Calculated properties

HSE12s+SOC predicts that Al5As3Se3 [Pmm2] has a volume of 24.1 Å³ per atom. GGA-PBEsol gives HfSnO4 [C2/c] a volume of 11.3 Å³ per atom.